DFT results

gaseous MoCp(NO)⁻, quartet, anion of: (cyclopentadienyl)(nitrosyl)molybdenum by ωB97M-V//ωB97X-D3(BJ) (remark: the doublet is spin-contaminated, so the true gap may differ much) => ΔE_el(quartet → doublet) 0.47 eV
Ru(cyclo[CCHCHCHCH]) adsorbed on Al-terminated RuAl(100) by rev-vdW-DF2 => q_Bader(ads) -2.12 e, adsorption-induced work function shift Δφ for a surface area of 1.07 nm² per adsorbate 0.40 eV, highest harmonic vibrational frequency of the adsorbate 3146 cm^-1
Si(111), with one H on each top Si atom, etch step (*Si)2SiF2 + H2O2(g) → (*Si)SiF2(OH) + *Si(OH) (H2O2 breaking the Si-Si back bond; once the site has reacted with 1 HF), 1.15 nm² cell by rev-vdW-DF2//r2SCAN+rVV10 (remark: not checked against measurements) => reaction energy ΔE_r from the isolated reactants to the product -4.41 eV
monoclinic HfO2 (space group No. 14), gold at the hafnium position, in its lowest form at each charge by DD-r2SCAN (remark: not checked against measurements) => defect relaxation volume in charge state +2 at E_F = E_VBM -0.7 Å3, V_rel (q = +2, E_F = CBM) 1.8 Å3